First-principles data

InGaZnO4 in the amorphous phase, O atom (bonded to 2 In and 2 Zn; 3.18 Å from the defect) at an O vacancy (charge +2; the missing O was bonded to 1 Ga and 3 Zn; nearest metals Zn at 2.1 Å, Zn at 2.1 Å, Ga at 2.1 Å, Zn at 2.3 Å and Ga at 3.1 Å) by HSE06 on r²SCAN geometries (remark: such values missed their lab check; a learned potential made the glass) => ¹⁷O quadrupole coupling C_Q (eQV_zz/h) -1.15 MHz